DFT results

[PET-OMat-S (machine-learned potential)] monoclinic AlTlPAs [No. 9]: volume = 25.6 A^3/atom
[PET-OMat-S (machine-learned potential)] tetragonal BiBa4Te2Br [No. 139]: volume = 44.4 A^3/atom